Calculated properties

[r2SCAN+rVV10] a free-standing (0001) film of 8 cation layers cut from α (corundum, R-3c) Al2O3, indexed on a 4.8 × 4.8 × 13.0 Å cell, with 1 × (O added as a peroxide) on each face per 20 Å² cell (remark: not checked against measurements): surface stress along the 4.75 Å cell edge (tensile positive) = -3.37 N/m, diagonal component of the surface stress tensor perpendicular to the 4.75 Å lattice vector (tension taken as positive) = -2.70 N/m, absolute off-diagonal component of the surface stress tensor, with one axis along the 4.75 Å cell edge = 0.37 N/m